* In3Sc2(100) slab (P4/m, no. 83), 17.7 Å thick film: HSE06 hybrid DFT density of states within about 0.2 eV of the Fermi level 0.519 states/eV per atom
* Nb2CSb (R-3m, no. 166): r²SCAN+SOC density of states within about 0.2 eV of the Fermi level 0.662 states/eV per atom, mean Fermi velocity 4.265 10⁵ m/s
* NpOSe (P4/nmm, no. 129): PBEsol+U (remark: doubtful) density of states within about 0.2 eV of the Fermi level 1.036 states/eV per atom, spin polarisation near the Fermi level 73.68 %
* Sn4Ni2Co(001) slab (C2/m, no. 12), 10.0 Å thick film: r²SCAN+rVV10 density of states within about 0.2 eV of the Fermi level 0.513 states/eV per atom
* Au3Lu(100) slab (Pmmn, no. 59), 7.4 Å thick film: DFT (PBEsol) (remark: doubtful) density of states within about 0.2 eV of the Fermi level 0.367 states/eV per atom
* TaNbMo2 (Cmm2): HSE12s+SOC density of states within about 0.2 eV of the Fermi level 0.625 states/eV per atom, mean Fermi velocity 6.159 10⁵ m/s
* Ti2HfO(100) slab (Cmmm, no. 65), 4.6 Å thick film: SCAN+rVV10 density of states within about 0.2 eV of the Fermi level 0.950 states/eV per atom
* CoRu4Hf5(110) slab (P4/mmm, no. 123), 6.8 Å thick film: DFT (PBEsol) density of states within about 0.2 eV of the Fermi level 0.695 states/eV per atom
* Ni3BaP2(100) slab (C2/m, no. 12), 6.6 Å thick film: r2SCAN meta-GGA density of states within about 0.2 eV of the Fermi level 0.598 states/eV per atom
* RhRu3(100) slab (Imm2, no. 44), 6.7 Å thick film: HSEsol density of states within about 0.2 eV of the Fermi level 0.707 states/eV per atom
* Ni5Co4 (I4/mmm, no. 139): DFT (PBEsol) density of states within about 0.2 eV of the Fermi level 0.993 states/eV per atom, spin polarisation near the Fermi level -68.58 %, largest spin moment on one atom 1.672 μB
* Zn4Ag3Pt, thin (110)-oriented layer, thickness ≈ 8 Å: r2SCAN meta-GGA density of states within about 0.2 eV of the Fermi level 0.330 states/eV per atom
* GaTi2C(11-20) slab (R-3m, no. 166), 7.6 Å thick film: r2SCAN meta-GGA density of states within about 0.2 eV of the Fermi level 0.647 states/eV per atom
* Ga3Rh2RuSc3 (P-62m, no. 189): HSE06 hybrid DFT density of states within about 0.2 eV of the Fermi level 0.569 states/eV per atom
* Ag5Au(101) slab (P4/mmm, no. 123), 11.2 Å thick film: r²SCAN+D3(BJ)+SOC (remark: doubtful) density of states within about 0.2 eV of the Fermi level 0.251 states/eV per atom
* AuAsTe(010) slab (Cm, no. 8), 10.0 Å thick film: DFT (PBEsol) density of states within about 0.2 eV of the Fermi level 0.380 states/eV per atom